DFT results

When N_O–F_O in theta-Al2O3 (charge +1, spin 1/2, on the O site with 3 Al at a mean 1.83 Å and the O site with 3 Al at a mean 1.79 Å, about C1 symmetry, nucleus: F with 2 Al at 1.80 to 2.09 Å, part of the defect, 2.79 Å from the atom with the most spin) is calculated with HSE06 (remark: in a test radical the isotropic part was over 25% off the all-electron value), the ¹⁹F principal hyperfine coupling constant (smallest in magnitude) is -1.22 MHz, the principal value of A(¹⁹F) with the second-largest magnitude is -1.26 MHz, the ¹⁹F hyperfine A-tensor eigenvalue with the largest absolute value is 21.8 MHz and the core-electron contribution A1c to the ¹⁹F Fermi contact term is -3.25 MHz. We ran HSE06 on W_Hf–F_O in ZrHfO4 in Pc, No. 7 (polar orthorhombic phase, Hf and Zr in alternate (001) planes, charge 0, spin 3/2, on the O site with 2 Hf and 1 Zr at a mean 2.11 Å, about C1 symmetry, nucleus: F with 1 W at 2.20 Å, 1 Zr at 2.28 Å, 1 Hf at 2.32 Å and 1 O at 2.52 Å, part of the defect, 2.2 Å from the atom with the most spin) (remark: in a test radical the isotropic part was over 25% off the all-electron value) and found that its ¹⁹F principal hyperfine coupling constant (smallest in magnitude) is -5.04 MHz, its principal value of A(¹⁹F) with the second-largest magnitude is 11.7 MHz, its ¹⁹F hyperfine A-tensor eigenvalue with the largest absolute value is 29.2 MHz and its core-electron contribution A1c to the ¹⁹F Fermi contact term is -5.33 MHz.